Q: What does r2SCAN meta-GGA give for HfCuSn$_{2}$ in P4/nmm?
A: The states at the Fermi level per eV per atom of its element (Hf 5d) is 0.96, the states at the Fermi level per eV per atom of its element (Cu 3d) is 0.12, the states at the Fermi level per eV per atom of its element (Sn 5s) is 0.035 and the states at the Fermi level per eV per atom of its element (Sn 5p) is 0.27.

Task: estimate the r2SCAN meta-GGA result for Sr2Pd3InAs4 in P-4m2.
Answer: states at the Fermi level per eV per atom of its element (Sr 4d) 0.18, states at the Fermi level per eV per atom of its element (Pd 4d) 0.43, states at the Fermi level per eV per atom of its element (In 5s) 0.13, states at the Fermi level per eV per atom of its element (In 5p) 0.12, states at the Fermi level per eV per atom of its element (As 4s) 0.053 and states at the Fermi level per eV per atom of its element (As 4p) 0.51

Task: estimate the r2SCAN meta-GGA result for Fe$_{5}$Ni in P4/mmm.
Answer: states at the Fermi level per eV per atom of its element (Fe 3d) 0.61 and states at the Fermi level per eV per atom of its element (Ni 3d) 0.29

Q: What does r2SCAN+rVV10 give for La$_{3}$SnO in Cmmm?
A: The states at the Fermi level per eV per atom of its element (La 5d) is 0.88, the states at the Fermi level per eV per atom of its element (La 4f) is 0.14, the states at the Fermi level per eV per atom of its element (Sn 5s) is 0.012, the states at the Fermi level per eV per atom of its element (Sn 5p) is 0.23 and the states at the Fermi level per eV per atom of its element (O 2p) is 0.056.

Task: estimate the r2SCAN meta-GGA result for Sc$_{4}$InC$_{2}$As in P$\bar{6}$m2.
Answer: states at the Fermi level per eV per atom of its element (Sc 3d) 0.30, states at the Fermi level per eV per atom of its element (In 5s) 0.069, states at the Fermi level per eV per atom of its element (In 5p) 0.68, states at the Fermi level per eV per atom of its element (C 2p) 0.036, states at the Fermi level per eV per atom of its element (As 4s) 0.007 and states at the Fermi level per eV per atom of its element (As 4p) 0.52

Task: estimate the r2SCAN+rVV10 result for La$_{5}$Pt$_{2}$N$_{2}$ in Ima2.
Answer: states at the Fermi level per eV per atom of its element (La 5d) 0.74, states at the Fermi level per eV per atom of its element (La 4f) 0.062, states at the Fermi level per eV per atom of its element (Pt 5d) 0.14 and states at the Fermi level per eV per atom of its element (N 2p) 0.083

Task: estimate the r2SCAN meta-GGA result for Y$_{2}$ScPdO in P4/mmm.
Answer: states at the Fermi level per eV per atom of its element (Y 4d) 0.68, states at the Fermi level per eV per atom of its element (Sc 3d) 0.83, states at the Fermi level per eV per atom of its element (Pd 4d) 0.23 and states at the Fermi level per eV per atom of its element (O 2p) 0.018

Task: estimate the r2SCAN meta-GGA result for tetragonal B2Rh5ZnZr2 in P4/mbm.
Answer: states at the Fermi level per eV per atom of its element (Zr 4d) 0.57, states at the Fermi level per eV per atom of its element (Rh 4d) 0.25, states at the Fermi level per eV per atom of its element (Zn 3d) 0.008 and states at the Fermi level per eV per atom of its element (B 2p) 0.11

Task: estimate the r2SCAN meta-GGA result for NbVWMo in F$\bar{4}$3m.
Answer: states at the Fermi level per eV per atom of its element (Nb 4d) 0.61, states at the Fermi level per eV per atom of its element (V 3d) 1.00, states at the Fermi level per eV per atom of its element (W 5d) 0.38 and states at the Fermi level per eV per atom of its element (Mo 4d) 0.42

Task: estimate the r2SCAN+rVV10 result for EuAu3(CN)6·3H2O in P63/mcm.
Answer: states at the Fermi level per eV per atom of its element (H 1s) 0.001

Task: estimate the r2SCAN meta-GGA result for CaNi$_{2}$Si in Pmmn.
Answer: states at the Fermi level per eV per atom of its element (Ca 3d) 0.15, states at the Fermi level per eV per atom of its element (Ni 3d) 0.32 and states at the Fermi level per eV per atom of its element (Si 3p) 0.28

Task: estimate the r2SCAN meta-GGA result for YRh$_{5}$As$_{2}$ in Immm.
Answer: states at the Fermi level per eV per atom of its element (Y 4d) 0.50, states at the Fermi level per eV per atom of its element (Rh 4d) 0.72, states at the Fermi level per eV per atom of its element (As 4s) 0.055 and states at the Fermi level per eV per atom of its element (As 4p) 0.24

Task: estimate the r2SCAN meta-GGA result for CaY$_{2}$Sc in R3m.
Answer: states at the Fermi level per eV per atom of its element (Ca 3d) 0.55, states at the Fermi level per eV per atom of its element (Y 4d) 0.68 and states at the Fermi level per eV per atom of its element (Sc 3d) 0.89

Q: What does r2SCAN meta-GGA give for Ni$_{2}$Pt$_{4}$Cu$_{3}$ in C2/m?
A: The states at the Fermi level per eV per atom of its element (Ni 3d) is 0.96, the states at the Fermi level per eV per atom of its element (Pt 5d) is 0.57 and the states at the Fermi level per eV per atom of its element (Cu 3d) is 0.20.

Q: What does r2SCAN meta-GGA give for Ti2TaAl in Cmcm?
A: The states at the Fermi level per eV per atom of its element (Ti 3d) is 0.73, the states at the Fermi level per eV per atom of its element (Ta 5d) is 0.64 and the states at the Fermi level per eV per atom of its element (Al 3p) is 0.26.

Task: estimate the r2SCAN meta-GGA result for Sr$_{2}$ZnIn$_{3}$ in Cm.
Answer: states at the Fermi level per eV per atom of its element (Sr 4d) 0.33, states at the Fermi level per eV per atom of its element (Zn 3d) 0.007, states at the Fermi level per eV per atom of its element (In 5s) 0.028 and states at the Fermi level per eV per atom of its element (In 5p) 0.33

Task: estimate the r2SCAN meta-GGA result for V12Rh3Pt in Pmmm.
Answer: states at the Fermi level per eV per atom of its element (V 3d) 0.78, states at the Fermi level per eV per atom of its element (Rh 4d) 0.31 and states at the Fermi level per eV per atom of its element (Pt 5d) 0.30

Task: estimate the r2SCAN meta-GGA result for MgPtIn$_{4}$ in Cmcm.
Answer: states at the Fermi level per eV per atom of its element (Pt 5d) 0.12, states at the Fermi level per eV per atom of its element (In 5s) 0.069 and states at the Fermi level per eV per atom of its element (In 5p) 0.26

Q: What does r2SCAN meta-GGA give for CuCoIrS$_{4}$ in Imma?
A: The states at the Fermi level per eV per atom of its element (Cu 3d) is 0.59, the states at the Fermi level per eV per atom of its element (Co 3d) is 0.48, the states at the Fermi level per eV per atom of its element (Ir 5d) is 0.85 and the states at the Fermi level per eV per atom of its element (S 3p) is 0.60.

Q: What does r2SCAN meta-GGA give for V6Mo5Al in Immm?
A: The states at the Fermi level per eV per atom of its element (V 3d) is 0.78, the states at the Fermi level per eV per atom of its element (Mo 4d) is 0.39 and the states at the Fermi level per eV per atom of its element (Al 3p) is 0.24.

Task: estimate the r2SCAN meta-GGA result for SrPdCuP2 in I-4m2.
Answer: states at the Fermi level per eV per atom of its element (Sr 4d) 0.14, states at the Fermi level per eV per atom of its element (Pd 4d) 0.24, states at the Fermi level per eV per atom of its element (Cu 3d) 0.10 and states at the Fermi level per eV per atom of its element (P 3p) 0.27

Task: estimate the r2SCAN meta-GGA result for Sr$_{5}$Pt$_{2}$Zn$_{5}$ in C2/m.
Answer: states at the Fermi level per eV per atom of its element (Sr 4d) 0.70, states at the Fermi level per eV per atom of its element (Pt 5d) 0.16 and states at the Fermi level per eV per atom of its element (Zn 3d) 0.006

Q: What does r2SCAN+rVV10 give for tetragonal Ac2CaNTl in P4/mmm?
A: The states at the Fermi level per eV per atom of its element (Ca 3d) is 0.066, the states at the Fermi level per eV per atom of its element (Ac 6d) is 0.25, the states at the Fermi level per eV per atom of its element (Ac 5f) is 0.026, the states at the Fermi level per eV per atom of its element (Tl 6s) is 0.005, the states at the Fermi level per eV per atom of its element (Tl 6p) is 0.26 and the states at the Fermi level per eV per atom of its element (N 2p) is 0.007.

Q: What does r2SCAN meta-GGA give for Pd2Pt4Ag in C2/m?
A: The states at the Fermi level per eV per atom of its element (Pd 4d) is 1.40, the states at the Fermi level per eV per atom of its element (Pt 5d) is 1.57 and the states at the Fermi level per eV per atom of its element (Ag 4d) is 0.21.